Computed values

We ran B3LYP-D4/C-PCM with no outer waters on the aqueous [In(NH2OH)(OH)(H2O)4]²⁺ ion (octahedral, singlet, ligand bound by 1 O on N, protonated at amine N; ligand, in any protonation state: hydroxylamine) and found that its bond length from In to the ligand's O on N is 2.161 Å, its bond length from In to hydroxide is 2.079 Å, its shortest bond length from In to water is 2.233 Å and its longest bond length from In to water is 2.263 Å.